Computed values

intermetallic AgGa3Al (P6_3mc, #186); hybrid DFT (HSE06) (remark: doubtful); electronic density of states near the Fermi level (within about 0.2 eV) 0.313 states/eV per atom
NbSn2S4Se2 (C2/m, #12), 2D sheet, thickness of 2 layers; HISS; electronic density of states near the Fermi level (within about 0.2 eV) 0.135 states/eV per atom